Simulation summary

IrAl3 [R-3m, rhombohedral] by PET-OMAD-S (machine-learned potential) → mean atomic volume 15 Å³ per atom
Cs4ZrSnI12 [R-3m] by MS2 (remark: doubtful: it includes the strain energy of another functional's geometry) → formation energy -1.3 eV per atom